Simulation summary

BiLiSe<sub>2</sub> (Fd-3m)
functional: DFT (r2SCAN)
static dielectric constant: 113.0

LaScO3 (R3c)
functional: DFT (r2SCAN)
static dielectric constant: 53.5
observed: LaScO3 (Pnma): static permittivity 30 (298 K)

Ba<sub>2</sub>O<sub>6</sub>PaSc (C2/m)
functional: DFT (LDA)
static dielectric constant: 23.9

Tl2BiInSe4 (R-3m)
functional: DFT (r2SCAN)
static dielectric constant: 57.2

LiSrP (P63/mmc)
functional: r2SCAN+rVV10
static dielectric constant: 19.4

MgGa(CN<sub>2</sub>)<sub>2</sub>(OH) (P1)
functional: r2SCANh
static dielectric constant: 9.2

BaNb<sub>2</sub>O<sub>6</sub> (R3m)
functional: DFT (r2SCAN)
static dielectric constant: 36.3
observed: BaNb2O6 (hexagonal): static permittivity 42 (ceramic, at microwave frequency)

BeF<sub>4</sub>Na<sub>2</sub> (Ama2)
functional: DFT (r2SCAN)
static dielectric constant: 5.9